Calculated properties

| compound | space group | system | functional | remark | density of states within about 0.4 eV of the Fermi level [states/eV per atom] |
|---|---|---|---|---|---|
| SrAg2Ga | R-3m | calcium on the strontium site, 25% Ca doping | PW91 | - | 0.478 |
| TaMoS3Se | P3m1 | phosphorus on the sulfur site (site 1 of 3), substitution level 1/12 | optB88-vdW | - | 0.372 |
| Ga4P3N | P-43m | Si substituting for N, 1 in 4 | GGA-PBE | doubtful | 0.137 |
| silicon-II | - | neutral hydrogen at an interstitial site, 32-atom supercell | PBE+D3(BJ) | - | 0.369 |